PtTaS2Se2 (space group C2/m) by PET-OMAD-S (machine-learned potential) (remark: doubtful: it includes the strain energy of another functional's geometry) => E_f -0.6 eV atom⁻¹